First-principles data

[PBE0-D3(BJ)] gas-phase reaction YCp2(OMe) → YCp2 + OMe: R(Y-O_LG) in the reactant, LG = leaving group = 2.014 angstrom, total WMBO to the leaving ligand = 0.95, reciprocal of the compliance constant of the bond that breaks = 290 N/m, Bader charge of the leaving ligand in the reactant = -0.73 e, electronic bond dissociation energy without fragment relaxation = 476 kJ mol⁻¹